DFT results

Crystal; Symmetry; Functional; Calculated minimum direct band gap [eV]
Cs3InF6; Fm-3m; PBE0; 8.418